DFT results

PBEsol gives a C dopant on an As site (next to 4 In) in GaIn3PAs3 in P1 (1 of 12 replaced) a substitution energy of 2.82 eV.
rSCAN predicts that In5NP3As in R3m has a computed band gap of 0.00 eV.
WC predicts that La substituting for Sr (next to 3 Au and 4 Cu) in Sr2AuCu in P21/m (1 in 16) (remark: doubtful: it includes the strain energy of another functional's geometry) has a substitution energy of 0.19 eV.
r2SCAN gives a Ni dopant on an Ag site in chalcopyrite silver gallium ditelluride (1 of 8 replaced) a lattice constant a of 6.335 Å, a lattice constant c of 12.04 Å, a mean distance from the doped site to its 4 nearest neighbours of 2.581 Å and a change in volume per atom of -1.675 %.